Calculated properties

* an extra In atom in amorphous WO3, Fermi level at mid-gap: r2SCAN+rVV10 on r2SCAN geometries (remark: not checked against measurements; a learned potential made the glass) thermodynamically stable charge state 3 e
* Si [Fd-3m], interstitial Pt at the 90° Shockley partial, Burgers vector 1/6⟨112⟩, line along ⟨110⟩, glide plane (111), core structure: glide set, with the double-period reconstruction, one defect per 15.4 Å of line: HSE06 on r2SCAN geometries (remark: not checked against measurements) thermodynamically stable defect charge state at the core, midgap Fermi level 0.00 e, equilibrium charge state q in the bulk for E$_{F}$ = E$_{VBM}$ + E$_{g}$/2 0.00 e
* SiC [F-43m], Ge on Si's site at the C core of the Lomer edge dislocation, Burgers vector 1/2⟨110⟩, line along ⟨110⟩, glide plane (001), core structure: 5/7 ring, one defect per 12.3 Å of line: HSE06 on r2SCAN geometries (remark: not checked against measurements; the crystal between the cell's cores is strongly sheared) thermodynamically stable defect charge state at the core, midgap Fermi level 0.00 e, equilibrium charge state q in the bulk for E$_{F}$ = E$_{VBM}$ + E$_{g}$/2 0.00 e
* indium monophosphide (InP) [No. 216], phosphorus vacancy in the indium core of the 90° Shockley partial, Burgers vector 1/6⟨112⟩, line along ⟨110⟩, glide plane (111), core structure: glide set, with the double-period reconstruction, one defect per 16.7 Å of line: HSE06 on r2SCAN geometries (remark: not checked against measurements) most stable charge state at the dislocation core with the Fermi level 64% of the way up the gap 1 e, most stable charge state in the bulk with the Fermi level 64% of the way up the gap 1 e, charge transition level ε(+3/+1) in the bulk, relative to the VBM 0.28 eV, charge transition level ε(+1/-1) in the bulk, relative to the VBM 1.07 eV